Within HSE06 on r²SCAN geometries, an O atom (bonded to 1 In, 2 Ga and 1 Zn; to 2 Ga and 1 Zn without the defect; 3.72 Å from the defect) at an O vacancy (charge +2; the missing O was bonded to 2 In, 1 Ga and 1 Zn; nearest metals Ga at 2.1 Å, In at 2.2 Å, In at 2.7 Å, Zn at 2.9 Å and Ga at 3.1 Å) in reduced-density amorphous InGaZnO₄ (ρ = 4.75 g cm⁻³) (remark: such values missed their lab check; a learned potential made the glass; includes a lasting rearrangement of the glass) is found to have an electric quadrupole coupling constant C_Q of the O-17 nucleus of -3.81 MHz.